Simulation summary

Calculations on a free-standing (111) nanofilm (thickness 1 nm) of cobalt (Co) [Fm$\bar{3}$m] (thickness of 5 atomic planes) with r²SCAN on rescaled PBEsol geometries (remark: this method missed its lab check on elements' work functions) yield a work function of 5.08 eV.

Calculations on an isolated pair of neutral Cu and Lu atoms (lowest electronic state found, relative to the separate atoms) with scalar-relativistic ωB97M-V (remark: not checked against measurements) yield an interaction energy (0.35 Å apart) of 7358.9 eV, an interaction energy (0.4 Å apart) of 4941.9 eV, an interaction energy (0.45 Å apart) of 3432.1 eV, an interaction energy (0.5 Å apart) of 2452.1 eV, an interaction energy (0.6 Å apart) of 1313.9 eV and an interaction energy (0.7 Å apart) of 712.9 eV.

With ωB97M-V/SMD//B3LYP-D4, we obtain for the splitting of the Si–N linkage of Si(NHSiH$_{3}$)$_{2}$(OH)-NHSiH$_{3}$ (a molecular model of silicon nitride) by a pair of HF molecules in aqueous media (3 extra explicit H2O, [preassociated etchant] = 1 M, associative mechanism) (remark: this method missed its lab check) a Gibbs energy of the reactant complex relative to the separated reactants (25 °C) of 18.9 kJ/mol, a Gibbs energy of the first transition state relative to the separated reactants (Si-F forms and H transfer, 25 °C) of 39.6 kJ/mol, a Gibbs energy of the intermediate relative to the separated reactants (adduct, 25 °C) of -0.5 kJ/mol, a Gibbs energy of the second transition state relative to the separated reactants (Si-N breaks, 25 °C) of 0.3 kJ/mol and a Gibbs energy of the product complex relative to the separated reactants (25 °C) of -53.9 kJ/mol.

Calculations on an O atom (of a hydroxyl; neighbours In at 2.15 Å (which has 6 O), In at 2.25 Å (6 O), In at 2.51 Å (6 O); H at 0.991 Å; 0.99 Å from the defect) at interstitial H (charge +1; as a hydroxyl; nearest metals In at 2.5 Å, In at 2.7 Å, Ga at 2.7 Å, Ga at 2.9 Å and In at 3.1 Å) in amorphous InGaZnO4 with LAK with a full core hole on r²SCAN geometries (remark: such values missed their lab check; a learned potential made the glass) yield a shift of the onset of the O K-edge absorption (relative to the same atom without the defect) of 2.33 eV and a shift of the centroid of the O K-edge absorption (relative to the same atom without the defect) of 1.12 eV.

With PBE0-D3(BJ)//ωB97X-D3(BJ), we obtain for dissociative ionization of gaseous SiHCl$_{2}$Br into SiHClBr + Cl⁺ + 2 e⁻ by electron impact (remark: not checked against measurements) a thermochemical threshold energy at 0 K of 17.53 eV.

With optB88-vdW//rev-vdW-DF2, we obtain for the reaction Ru(cymene)(chd)* + O* → Ru(chd)* + cyclo[C(CH(CH3)2)CHCHC(CH3)(O)CHCH]* on Ru(10-15) (chd: 1,3-cyclohexadiene, cymene: p-cymene) (remark: this method puts whole depositions too far uphill) a reaction energy (each species adsorbed separately) of 0.81 eV.

Calculations on atomic H adsorbed on Si-terminated tetragonal MoSi2(112) precovered with 3.2 Cl per nm² (1.24 nm² cell) with optB88-vdW//rev-vdW-DF2 (remark: the same calculation in rev-vdW-DF2 missed its lab check on clean surfaces) yield a formation energy (against H2(g)) of -0.30 eV and a change in adsorption energy from the clean surface (positive if weaker) of 0.24 eV.

Calculations on the surface reaction cyclo[CH$_{2}$CH$_{2}$CH$_{2}$CH$_{2}$CH$_{2}$CH$_{2}$CH$_{2}$CH](ads) → cyclo[CH$_{2}$CH$_{2}$CH$_{2}$CH$_{2}$CH$_{2}$CH$_{2}$CHCH](ads) + H(ads) on PtSi(011) (Si termination, b < a < c setting) with optB88-vdW//rev-vdW-DF2 (remark: not checked against measurements) yield a reaction energy (each species adsorbed separately) of -0.16 eV.

Calculations on Cu on a lattice site (CuC) in cubic diamond (carbon) (charge -1, spin 1, about C2v symmetry, nucleus: C with 3 C at 1.50 Å and 1 Cu at 1.81 Å, 1.81 Å from the atom with the most spin, mean of 2 alike) with HSE06 hybrid DFT yield an isotropic ¹³C hyperfine coupling a of 47.2 MHz, an axial ¹³C hyperfine coupling b (A∥ = a + 2b) of 21.3 MHz, a net spin on the atom (in its Voronoi cell) of 0.344 electrons, a net s spin on the atom (in its PAW sphere) of 0.020 electrons and a net p spin on the atom (in its PAW sphere) of 0.225 electrons.

With HISS + one-dimensional multiphonon theory with HSE06 coupling, we obtain for a Si-site vacancy (VSi) in hafnon (hafnium orthosilicate) (total magnetic moment 2 μB for q = -2 and 1 μB for q = -3) (remark: one charge is never the lowest (negative U); the spin is unsure; from an extrapolated curve; other routes probably dominate; such values missed their lab check badly, and real capture can be far faster) a direct multiphonon capture cross-section at 300 K (hole capture at charge -3) of 1.5e-19 cm².

With LAK on r²SCAN geometries, we obtain for an O atom (bonded to 1 In, 1 Ga and 1 Zn; 3.31 Å from the defect) at an O vacancy holding one H (charge +1; as H on metal; the missing O was bonded to 1 In, 1 Ga and 2 Zn; nearest metals Zn at 2.0 Å, Zn at 2.0 Å, Ga at 2.2 Å, In at 2.9 Å and Zn at 3.1 Å) in non-crystalline In–Ga–Zn oxide with [In]:[Ga]:[Zn] = 2:1:2 (remark: such values missed their lab check; a learned potential made the glass; includes a lasting rearrangement of the glass; the sign means little, as η is near 1) a quadrupole coupling C_Q of ¹⁷O of 4.02 MHz.

With ωB97X-D3(BJ), we obtain for gaseous WH2F4⁻ (doublet, anion of: tetrafluorodihydridotungsten) a lowest Hirshfeld spin population on one F atom of 0.00 and a highest Hirshfeld spin population on one F atom of 0.08.